Relaxed structures from a DFT study of these cases:
- a regular Si-Si bond with added 2 Cl near the interface of nitrided SiO2 on Si(001)
- a regular Si-Si bond near the interface of nitrided SiO2 on Si(001)

They can include metastable forms and reference structures, such as a clean host or a free molecule. Learned potentials proposed many of the starting structures, and made any amorphous part.

A periodic cell (Cl2H5N9O79Si169), relaxed in r2SCAN:
264
Lattice="12.1738 0 0 0 12.1738 0 0.1774 0.0424 29.7856" pbc="T T T"
O 0.748 5.768 0.13
O 4.861 9.842 0.17
O 7.214 2.595 0.309
Si 10.695 11.721 0.334
Si 1.61 0.287 0.366
Si 4.037 5.38 0.545
Si 8.764 3.048 0.555
O 1.294 3.411 0.64
Si 10.771 7.875 0.587
Si 6.359 10.359 0.611
Si 5.782 1.911 0.662
Si 8.489 6.995 0.721
Si 3.414 9.273 0.72
Si 0.078 6.339 1.556
Si 9.793 1.259 1.732
Si 1.415 2.209 1.744
Si 10.948 9.871 1.801
Si 4.856 3.662 1.897
Si 8.615 4.965 1.881
Si 3.762 7.285 1.87
Si 7.352 8.641 1.902
Si 6.107 0.034 1.998
Si 2.419 10.934 1.961
Si 11.646 1.841 3.096
Si 10.564 5.437 3.085
Si 1.845 6.752 3.118
Si 8.031 0.614 3.212
Si 3.083 2.969 3.247
Si 6.741 4.321 3.19
Si 5.561 7.914 3.237
Si 9.173 9.281 3.239
Si 0.598 10.299 3.24
Si 4.242 11.639 3.292
Si 9.864 7.325 4.439
Si 0.041 0.025 4.522
Si 7.385 2.474 4.525
Si 11.061 3.647 4.517
Si 2.435 4.883 4.481
Si 6.153 6.102 4.594
Si 1.26 8.504 4.579
Si 4.903 9.757 4.561
Si 3.706 1.244 4.681
Si 8.587 11.025 4.651
Si 1.843 0.62 5.946
Si 5.581 1.858 5.937
Si 9.214 3.077 5.882
Si 0.669 4.276 5.907
Si 4.276 5.487 5.875
Si 8.033 6.718 5.858
Si 11.611 7.914 5.911
Si 3.094 9.132 5.92
Si 6.731 10.376 5.927
Si 10.438 11.61 5.951
Si 7.384 8.531 7.241
Si 6.152 0.021 7.29
Si 9.815 1.265 7.275
Si 1.27 2.469 7.287
Si 4.924 3.687 7.264
Si 8.61 4.907 7.253
Si 0.053 6.098 7.273
Si 3.698 7.302 7.271
Si 11.034 9.75 7.275
Si 2.479 10.957 7.276
Si 7.995 0.621 8.621
Si 11.627 1.868 8.648
Si 3.107 3.069 8.639
Si 6.759 4.312 8.606
Si 10.414 5.512 8.642
Si 1.877 6.705 8.643
Si 5.547 7.917 8.605
Si 9.196 9.143 8.617
Si 4.314 11.581 8.622
Si 0.682 10.335 8.65
Si 7.386 2.467 9.939
Si 0.077 0.015 9.967
Si 3.7 1.226 9.976
Si 11.039 3.702 9.998
Si 2.512 4.894 10.018
Si 6.159 6.123 10.002
Si 9.797 7.335 10.008
Si 1.269 8.511 10.029
Si 4.909 9.743 9.971
Si 8.599 10.961 9.974
Si 5.558 1.853 11.28
Si 9.197 3.088 11.311
Si 6.759 10.329 11.302
Si 10.438 11.566 11.315
Si 1.891 0.604 11.352
Si 0.691 4.276 11.376
Si 4.336 5.557 11.388
Si 7.973 6.724 11.378
Si 11.606 7.931 11.398
Si 3.101 9.122 11.378
Si 9.886 1.265 12.601
Si 4.98 3.671 12.648
Si 6.107 12.173 12.6
Si 1.307 2.426 12.707
Si 8.614 4.884 12.717
Si 12.216 6.085 12.737
Si 7.333 8.546 12.733
Si 11.002 9.784 12.748
Si 2.427 10.931 12.728
Si 3.724 7.365 12.828
Si 8.023 0.643 13.846
Si 3.196 3.053 13.998
Si 4.313 11.516 13.986
Si 11.651 1.832 14.061
Si 6.771 4.35 14.097
Si 10.425 5.417 14.122
Si 1.83 6.736 14.125
Si 9.147 9.185 14.066
Si 5.576 7.974 14.222
Si 0.622 10.337 14.187
Si 7.134 2.324 15.14
Si 3.78 1.179 15.284
Si 2.568 4.865 15.332
Si 8.483 11.092 15.315
Si 9.781 7.321 15.357
Si 12.169 12.194 15.513
Si 11.059 3.592 15.567
Si 6.189 6.08 15.581
Si 1.158 8.5 15.596
Si 4.94 9.881 15.566
Si 5.73 1.271 16.642
Si 1.908 0.863 16.676
Si 0.988 3.848 16.694
Si 6.587 11.221 16.729
Si 10.088 12.023 16.722
Si 4.16 5.824 16.767
Si 7.98 7.041 16.787
Si 3.148 8.889 16.812
H 10.874 9.551 16.823
Si 11.328 8.132 16.879
O 3.695 7.365 17.032
O 7.245 8.546 17.037
Si 9.938 2.213 17.145
O 1.657 2.409 17.129
Cl 10.309 5.146 17.273
H 5.513 1.969 17.934
O 8.688 2.929 17.98
O 0.968 4.769 18.027
O 2.345 12.124 17.966
O 4.156 5.179 18.269
N 9.893 11.239 18.291
O 0.375 10.507 18.408
N 7.114 10.825 18.398
Si 6.978 9.121 18.547
N 2.952 9.482 18.451
Cl 11.378 1.963 18.662
Si 1.922 10.806 18.818
O 5.493 8.725 18.988
Si 8.377 6.76 19.098
Si 8.429 11.618 19.178
Si 11.151 7.497 19.258
Si 11.171 10.566 19.264
O 8.123 1.019 19.495
Si 8.271 2.64 19.532
O 7.133 5.821 19.526
O 8.028 8.334 19.508
Si 0.843 5.23 19.561
O 0.415 6.804 19.616
Si 4.019 8.751 19.617
Si 3.764 5.613 19.795
N 9.885 6.333 19.838
O 6.819 3.275 19.921
O 3.666 7.218 19.986
N 10.971 9.023 20.107
O 2.31 5.029 20.222
O 11.834 4.437 20.326
O 1.953 11.079 20.409
O 11.302 11.682 20.446
Si 6.52 4.745 20.556
Si 10.305 4.853 20.733
O 4.929 4.966 20.715
O 8.74 11.054 20.674
N 9.328 3.329 20.768
O 4.027 9.658 20.966
Si 10.048 11.646 21.473
Si 2.895 10.611 21.637
Si 10.725 9.007 21.837
O 7.328 5.024 21.938
O 9.757 0.89 22.084
Si 9.269 2.408 22.284
O 10.426 5.334 22.299
O 9.415 8.185 22.293
O 3.457 11.969 22.303
O 10.48 10.488 22.492
O 12.029 8.452 22.63
O 2.139 9.734 22.751
O 7.809 2.259 23.026
O 5.834 0.498 23.102
O 10.356 2.986 23.32
Si 7.034 5.654 23.396
Si 10.969 4.459 23.548
O 5.44 5.507 23.486
Si 4.291 0.328 23.566
O 0.406 4.411 23.602
O 7.391 7.226 23.562
Si 0.948 9.11 23.628
Si 8.708 8.165 23.756
Si 6.976 1.238 23.989
O 2.884 5.232 24.006
O 3.844 1.784 24.158
O 8.364 9.656 24.323
O 7.795 4.788 24.537
O 7.928 0.096 24.577
Si 4.355 5.427 24.646
O 1.464 7.923 24.598
O 0.372 10.27 24.585
Si 1.555 4.631 24.707
H 9.602 7.515 24.709
O 4.12 11.403 24.746
O 10.383 4.989 24.954
O 10.284 11.447 25.102
O 6.175 1.964 25.243
Si 8.725 11.004 25.16
Si 4.618 2.464 25.442
O 1.862 3.289 25.55
O 4.642 4.085 25.512
O 4.502 6.79 25.506
Si 8.963 4.628 25.652
O 1.074 5.651 25.842
Si 11.661 10.919 25.752
Si 0.901 7.227 25.948
O 5.343 9.392 25.882
Si 4.338 10.651 26.142
O 11.504 7.466 26.201
O 9.014 3.127 26.26
Si 5.256 7.865 26.458
O 0.354 12.062 26.492
O 2.963 9.998 26.721
O 8.352 10.765 26.714
O 6.738 7.367 26.787
N 3.76 2.042 26.9
O 8.704 5.644 26.862
O 11.259 9.891 26.929
Si 2.279 2.933 27.075
O 1.699 7.756 27.237
O 4.843 11.742 27.249
O 9.216 8.193 27.255
Si 10.814 8.404 27.315
O 10.786 1.487 27.478
Si 8.141 7.01 27.482
Si 9.38 2.26 27.586
O 1.143 2.03 27.748
Si 2.86 8.728 27.735
Si 12.235 0.85 27.764
H 7.255 1.337 27.774
O 4.297 7.96 27.767
N 8.22 1.044 27.866
Si 4.201 0.843 28.045
O 2.334 4.251 28.044
Si 8.434 11.546 28.128
O 9.533 3.311 28.832
O 11.351 8.068 28.79
O 9.854 11.327 28.905
O 2.941 0.407 28.969
O 5.34 1.476 29.008
O 7.288 10.843 29.028
O 7.921 6.8 29.057
H 5.124 5.621 29.171
O 2.552 9.176 29.244
N 0.206 0.108 29.346
Si 2.093 4.701 29.6

A periodic cell (Cl2H5N9O79Si169, charge -2), relaxed in r2SCAN:
264
Lattice="12.1738 0 0 0 12.1738 0 0.1774 0.0424 29.7856" pbc="T T T"
O 0.744 5.763 0.128
O 4.862 9.841 0.168
O 7.214 2.592 0.306
Si 10.696 11.716 0.341
Si 1.613 0.283 0.373
Si 8.764 3.043 0.564
O 1.285 3.403 0.642
Si 4.033 5.373 0.552
Si 10.77 7.874 0.594
Si 6.36 10.355 0.616
Si 5.783 1.909 0.669
Si 8.488 6.992 0.731
Si 3.414 9.273 0.722
Si 0.073 6.331 1.56
Si 9.791 1.252 1.738
Si 1.412 2.202 1.751
Si 10.947 9.867 1.808
Si 4.855 3.656 1.904
Si 8.612 4.96 1.887
Si 3.758 7.283 1.871
Si 7.35 8.637 1.909
Si 6.106 0.03 2.002
Si 2.42 10.929 1.968
Si 11.645 1.832 3.103
Si 10.562 5.431 3.091
Si 1.841 6.745 3.12
Si 8.029 0.606 3.221
Si 6.74 4.314 3.198
Si 5.558 7.907 3.242
Si 9.171 9.275 3.247
Si 0.598 10.293 3.247
Si 3.08 2.96 3.252
Si 4.244 11.633 3.3
Si 9.861 7.318 4.447
Si 0.039 0.017 4.531
Si 7.382 2.466 4.534
Si 11.058 3.639 4.524
Si 2.431 4.873 4.485
Si 6.149 6.094 4.6
Si 1.257 8.495 4.585
Si 4.902 9.75 4.568
Si 3.704 1.236 4.689
Si 8.585 11.017 4.661
Si 5.579 1.849 5.948
Si 9.211 3.068 5.893
Si 0.665 4.267 5.914
Si 4.272 5.474 5.88
Si 8.03 6.708 5.867
Si 11.609 7.905 5.919
Si 3.091 9.123 5.927
Si 6.73 10.366 5.938
Si 1.84 0.612 5.954
Si 10.436 11.602 5.962
Si 6.15 0.011 7.302
Si 9.811 1.257 7.288
Si 1.266 2.46 7.295
Si 4.921 3.677 7.276
Si 8.606 4.897 7.265
Si 0.048 6.088 7.281
Si 3.694 7.288 7.274
Si 7.38 8.518 7.252
Si 11.031 9.739 7.284
Si 2.478 10.948 7.283
Si 7.991 0.612 8.637
Si 3.102 3.057 8.648
Si 6.757 4.298 8.621
Si 1.875 6.691 8.649
Si 5.541 7.896 8.612
Si 9.194 9.13 8.626
Si 4.309 11.571 8.633
Si 11.624 1.86 8.659
Si 10.412 5.5 8.655
Si 0.68 10.327 8.658
Si 3.699 1.219 9.988
Si 7.38 2.454 9.962
Si 11.032 3.69 10.015
Si 2.512 4.887 10.027
Si 6.154 6.107 10.019
Si 9.792 7.323 10.023
Si 1.267 8.499 10.033
Si 4.904 9.722 9.971
Si 8.594 10.945 9.984
Si 0.073 12.178 9.977
Si 5.544 1.844 11.298
Si 9.197 3.074 11.335
Si 6.742 10.315 11.301
Si 10.432 11.56 11.324
Si 1.885 0.599 11.36
Si 0.692 4.268 11.384
Si 4.333 5.528 11.407
Si 7.975 6.699 11.397
Si 11.609 7.923 11.405
Si 3.095 9.111 11.386
Si 9.862 1.238 12.626
Si 6.125 12.155 12.599
Si 1.311 2.423 12.721
Si 5.004 3.67 12.687
Si 12.219 6.078 12.747
Si 7.33 8.532 12.732
Si 2.422 10.922 12.736
Si 8.604 4.863 12.752
Si 3.723 7.349 12.833
Si 11 9.774 12.754
Si 7.976 0.642 13.848
Si 3.199 3.044 14.008
Si 4.311 11.512 13.974
Si 11.644 1.836 14.057
Si 6.789 4.239 14.131
Si 10.444 5.386 14.132
Si 1.836 6.724 14.137
Si 9.143 9.178 14.065
Si 5.579 7.949 14.224
Si 0.608 10.361 14.202
Si 3.796 1.166 15.297
Si 7.479 2.352 15.349
Si 9.783 7.306 15.344
Si 8.526 11.099 15.299
Si 2.545 4.847 15.357
Si 12.165 0.059 15.534
Si 4.956 9.875 15.55
Si 11.066 3.58 15.609
Si 6.197 6.028 15.558
Si 1.161 8.507 15.59
Si 5.773 1.296 16.554
Si 1.928 0.86 16.665
Si 0.976 3.801 16.739
Si 6.61 11.24 16.678
Si 10.082 12.155 16.713
Si 9.423 2.335 16.76
Si 4.167 5.813 16.76
Si 7.972 7.017 16.765
Si 3.164 8.885 16.799
H 10.873 9.571 16.814
Si 11.318 8.15 16.859
O 3.71 7.362 17.034
O 7.239 8.522 17.022
O 1.759 2.412 17.131
Cl 10.464 5.218 17.286
H 5.553 1.857 17.916
O 8.659 3.13 18.035
O 2.369 12.111 17.955
O 1.042 4.739 18.067
O 4.169 5.191 18.281
N 9.901 11.296 18.259
N 2.961 9.477 18.447
O 0.384 10.508 18.395
N 7.132 10.837 18.364
Cl 11.35 1.96 18.488
Si 6.999 9.136 18.518
Si 1.93 10.807 18.799
O 5.517 8.752 18.996
Si 8.385 6.752 19.076
Si 8.437 11.658 19.129
Si 11.154 7.507 19.226
Si 11.168 10.607 19.222
O 8.145 1.063 19.44
Si 8.302 2.681 19.53
O 7.142 5.824 19.541
O 8.045 8.333 19.478
Si 0.862 5.238 19.573
O 0.418 6.814 19.6
Si 4.039 8.764 19.605
Si 3.779 5.628 19.802
N 9.889 6.343 19.843
O 6.839 3.266 20.003
O 3.699 7.235 19.999
N 10.962 9.046 20.073
O 2.325 5.072 20.265
O 11.858 4.463 20.366
O 1.956 11.079 20.399
O 11.309 11.692 20.435
Si 6.531 4.75 20.57
O 8.731 11.099 20.639
Si 10.321 4.868 20.73
O 4.941 4.981 20.736
N 9.347 3.351 20.795
O 4.036 9.666 20.967
Si 10.044 11.67 21.437
Si 2.896 10.613 21.619
Si 10.709 9.032 21.791
O 7.338 5.053 21.957
O 9.756 0.898 22.098
Si 9.288 2.423 22.282
O 10.424 5.351 22.312
O 9.403 8.203 22.271
O 3.457 11.967 22.308
O 10.452 10.504 22.467
O 12.008 8.477 22.607
O 2.136 9.744 22.747
O 7.83 2.276 23.049
O 5.839 0.522 23.095
O 10.368 2.991 23.34
Si 7.048 5.669 23.409
Si 10.969 4.47 23.547
O 5.452 5.531 23.509
Si 4.299 0.334 23.555
O 0.408 4.43 23.615
O 7.412 7.237 23.604
Si 0.93 9.123 23.6
Si 8.731 8.181 23.743
Si 6.984 1.254 23.986
O 2.891 5.234 24.008
O 3.843 1.785 24.161
O 8.371 9.665 24.327
O 7.911 0.099 24.591
O 7.793 4.793 24.557
O 1.433 7.931 24.58
O 0.364 10.28 24.573
Si 1.559 4.641 24.71
Si 4.358 5.433 24.653
H 9.651 7.549 24.684
O 4.151 11.411 24.745
O 10.387 4.994 24.965
O 10.281 11.467 25.108
O 6.175 1.972 25.245
Si 8.725 11.013 25.159
Si 4.619 2.466 25.442
O 4.639 4.088 25.518
O 4.487 6.794 25.523
O 1.861 3.297 25.554
Si 8.97 4.629 25.658
Si 11.656 10.921 25.743
O 1.101 5.666 25.853
Si 0.897 7.239 25.939
O 5.352 9.392 25.891
Si 4.354 10.66 26.141
O 11.499 7.449 26.214
O 9.017 3.128 26.271
Si 5.253 7.866 26.467
O 0.353 12.053 26.498
O 2.974 10.015 26.717
O 8.356 10.766 26.715
O 6.73 7.355 26.802
N 3.76 2.041 26.901
O 8.709 5.64 26.875
O 11.252 9.883 26.912
Si 2.278 2.932 27.076
O 1.692 7.79 27.223
O 9.209 8.191 27.256
Si 10.808 8.4 27.315
O 4.854 11.748 27.253
O 10.789 1.485 27.482
Si 8.139 7.005 27.489
Si 9.383 2.258 27.594
O 1.143 2.024 27.744
Si 2.859 8.747 27.732
Si 12.236 0.843 27.768
H 7.259 1.335 27.786
O 4.291 7.971 27.772
N 8.224 1.041 27.873
Si 4.203 0.845 28.048
O 2.333 4.244 28.051
Si 8.438 11.541 28.131
O 9.538 3.306 28.84
O 11.343 8.078 28.793
O 9.86 11.322 28.903
O 2.942 0.406 28.969
O 5.34 1.48 29.01
O 7.293 10.838 29.031
O 7.92 6.8 29.064
H 5.109 5.608 29.168
O 2.55 9.191 29.241
N 0.208 0.103 29.349
Si 2.089 4.694 29.608

A periodic cell (Cl2H5N9O79Si169, charge -1, net moment 1 μB), relaxed in r2SCAN:
264
Lattice="12.1738 0 0 0 12.1738 0 0.1774 0.0424 29.7856" pbc="T T T"
O 0.747 5.769 0.131
O 4.862 9.848 0.17
O 7.216 2.596 0.305
Si 10.697 11.723 0.339
Si 1.613 0.289 0.371
Si 8.766 3.049 0.559
O 1.292 3.41 0.639
Si 4.036 5.382 0.55
Si 10.772 7.881 0.595
Si 6.361 10.363 0.613
Si 5.784 1.914 0.666
Si 8.491 6.997 0.728
Si 3.415 9.278 0.722
Si 0.077 6.34 1.56
Si 9.793 1.26 1.737
Si 1.414 2.209 1.748
Si 10.946 9.875 1.81
Si 4.857 3.664 1.901
Si 8.615 4.965 1.885
Si 3.76 7.29 1.872
Si 7.351 8.643 1.905
Si 6.107 0.037 2.001
Si 2.42 10.935 1.966
Si 11.646 1.842 3.1
Si 10.563 5.44 3.091
Si 1.843 6.754 3.122
Si 8.03 0.615 3.219
Si 3.082 2.969 3.249
Si 6.742 4.322 3.196
Si 5.56 7.916 3.242
Si 9.169 9.284 3.247
Si 0.598 10.301 3.246
Si 4.243 11.64 3.298
Si 9.862 7.327 4.447
Si 0.039 0.026 4.528
Si 7.383 2.474 4.533
Si 11.06 3.648 4.522
Si 2.433 4.882 4.484
Si 6.152 6.103 4.6
Si 1.257 8.505 4.585
Si 4.902 9.758 4.568
Si 3.705 1.245 4.685
Si 8.582 11.027 4.661
Si 1.84 0.622 5.95
Si 5.578 1.857 5.945
Si 9.212 3.078 5.89
Si 0.667 4.277 5.912
Si 4.274 5.484 5.879
Si 8.032 6.72 5.868
Si 11.609 7.915 5.92
Si 3.091 9.133 5.926
Si 6.725 10.378 5.94
Si 10.435 11.612 5.959
Si 6.143 0.023 7.307
Si 9.81 1.266 7.285
Si 1.267 2.469 7.292
Si 4.921 3.684 7.273
Si 8.607 4.906 7.262
Si 0.051 6.097 7.28
Si 3.694 7.297 7.272
Si 7.38 8.532 7.252
Si 11.031 9.753 7.283
Si 2.478 10.961 7.281
Si 7.99 0.622 8.634
Si 3.101 3.066 8.646
Si 6.757 4.306 8.616
Si 1.877 6.7 8.649
Si 5.54 7.909 8.609
Si 9.194 9.146 8.628
Si 4.3 11.585 8.641
Si 11.624 1.87 8.655
Si 10.414 5.509 8.651
Si 0.681 10.342 8.655
Si 0.072 0.019 9.979
Si 3.685 1.236 10.001
Si 7.378 2.462 9.957
Si 11.033 3.698 10.012
Si 2.517 4.894 10.027
Si 6.151 6.115 10.008
Si 9.794 7.334 10.015
Si 1.273 8.516 10.026
Si 4.905 9.734 9.971
Si 8.592 10.962 9.99
Si 5.544 1.852 11.295
Si 9.195 3.084 11.328
Si 6.741 10.327 11.305
Si 10.438 11.571 11.329
Si 1.866 0.615 11.384
Si 0.691 4.279 11.381
Si 4.337 5.537 11.406
Si 7.971 6.708 11.379
Si 11.613 7.942 11.39
Si 3.098 9.126 11.384
Si 9.844 1.249 12.631
Si 6.111 12.166 12.602
Si 5.009 3.674 12.683
Si 8.596 4.875 12.735
Si 12.236 6.104 12.724
Si 7.328 8.532 12.722
Si 2.425 10.934 12.744
Si 1.294 2.454 12.757
Si 3.728 7.362 12.826
Si 11.005 9.783 12.752
Si 7.968 0.633 13.856
Si 3.212 3.049 14.016
Si 9.147 9.165 14.047
Si 4.307 11.527 13.992
Si 11.617 1.798 14.091
Si 6.797 4.246 14.128
Si 10.447 5.42 14.081
Si 1.843 6.74 14.128
Si 5.582 7.957 14.219
Si 0.615 10.362 14.2
Si 3.811 1.184 15.322
Si 7.503 2.359 15.341
Si 2.582 4.869 15.341
Si 9.79 7.309 15.335
Si 8.489 11.059 15.285
Si 6.203 6.035 15.548
Si 12.161 0.036 15.568
Si 11.062 3.665 15.619
Si 1.171 8.513 15.592
Si 4.953 9.878 15.552
Si 5.807 1.298 16.58
Si 1.93 0.882 16.693
Si 1.009 3.851 16.708
Si 6.603 11.222 16.703
Si 10.046 12.055 16.697
Si 9.445 2.233 16.845
Si 4.186 5.829 16.76
Si 7.974 7.012 16.751
Si 3.167 8.893 16.803
Si 11.344 8.113 16.865
H 10.849 9.516 16.86
O 3.714 7.37 17.035
O 7.242 8.511 17.026
O 1.71 2.433 17.155
Cl 10.294 5.044 17.225
H 5.586 1.864 17.938
O 8.557 3.02 18.038
O 0.968 4.809 18.021
O 2.351 12.137 17.988
O 4.181 5.191 18.271
N 9.888 11.257 18.269
Cl 11.238 2.033 18.371
N 2.964 9.489 18.446
O 0.384 10.508 18.395
N 7.123 10.804 18.384
Si 6.989 9.101 18.53
Si 1.928 10.81 18.814
O 5.508 8.71 18.999
Si 8.386 6.715 19.059
Si 11.168 7.487 19.245
Si 11.168 10.584 19.229
Si 8.428 11.614 19.16
O 8.129 1.01 19.502
O 7.169 5.748 19.505
O 8.035 8.286 19.482
Si 8.25 2.632 19.568
Si 0.859 5.226 19.566
Si 4.027 8.753 19.609
O 0.422 6.799 19.652
Si 3.777 5.622 19.791
N 9.908 6.292 19.786
O 3.657 7.226 19.987
O 6.801 3.225 20.053
N 10.972 9.025 20.078
O 2.328 5.022 20.221
O 11.856 4.41 20.322
O 1.949 11.064 20.413
O 11.299 11.7 20.415
Si 6.528 4.734 20.581
Si 10.324 4.825 20.712
O 4.942 4.998 20.731
O 8.747 11.043 20.659
N 9.337 3.318 20.785
O 4.036 9.658 20.965
Si 10.052 11.65 21.448
Si 2.903 10.607 21.632
Si 10.736 9.014 21.807
O 7.343 5.067 21.951
O 9.751 0.877 22.1
Si 9.288 2.404 22.29
O 10.443 5.33 22.278
O 9.426 8.191 22.278
O 3.468 11.966 22.302
O 10.498 10.494 22.468
O 12.038 8.46 22.609
O 2.154 9.738 22.761
O 5.844 0.517 23.099
O 7.832 2.273 23.053
O 10.383 2.98 23.323
Si 7.047 5.676 23.409
Si 10.979 4.462 23.533
O 5.451 5.535 23.501
Si 4.302 0.332 23.559
O 0.417 4.426 23.603
O 7.415 7.244 23.593
Si 0.949 9.114 23.616
Si 8.737 8.181 23.748
Si 6.985 1.25 23.994
O 2.892 5.242 24.009
O 3.848 1.784 24.159
O 8.387 9.67 24.317
O 7.921 0.1 24.591
O 7.793 4.798 24.552
O 1.451 7.926 24.594
O 0.369 10.271 24.578
Si 1.562 4.64 24.708
Si 4.361 5.436 24.653
H 9.647 7.544 24.695
O 4.146 11.407 24.743
O 10.386 4.997 24.938
O 10.291 11.467 25.102
O 6.177 1.97 25.249
Si 8.735 11.015 25.161
Si 4.62 2.467 25.442
O 4.645 4.089 25.511
O 4.497 6.795 25.523
O 1.867 3.297 25.55
Si 8.975 4.634 25.65
Si 11.664 10.924 25.746
O 1.085 5.658 25.849
Si 0.903 7.233 25.949
O 5.356 9.395 25.891
Si 4.352 10.657 26.141
O 11.506 7.46 26.216
O 9.027 3.134 26.262
Si 5.262 7.869 26.468
O 0.361 12.06 26.494
O 2.973 10.004 26.714
O 8.364 10.767 26.715
O 6.74 7.36 26.796
N 3.761 2.045 26.901
O 8.724 5.65 26.864
O 11.258 9.893 26.919
Si 2.28 2.937 27.076
O 1.704 7.77 27.233
O 9.217 8.199 27.259
Si 10.815 8.409 27.32
O 4.848 11.748 27.251
O 10.79 1.486 27.477
Si 8.149 7.01 27.486
Si 9.386 2.263 27.588
O 1.144 2.032 27.744
Si 2.865 8.74 27.734
Si 12.239 0.848 27.765
H 7.26 1.341 27.779
O 4.302 7.971 27.775
N 8.225 1.047 27.864
Si 4.203 0.848 28.047
O 2.335 4.252 28.047
Si 8.439 11.548 28.129
O 9.539 3.311 28.835
O 11.351 8.085 28.797
O 9.858 11.329 28.906
O 2.942 0.411 28.969
O 5.341 1.482 29.009
O 7.291 10.846 29.028
O 7.928 6.798 29.06
H 5.118 5.621 29.172
O 2.554 9.19 29.241
N 0.209 0.109 29.347
Si 2.092 4.702 29.605
